Computed values

* Pb2 Se3 (R-3c, No. 167), +1% equibiaxial strain in (0001): hybrid DFT (HSE06) theoretical bandgap 0.0 eV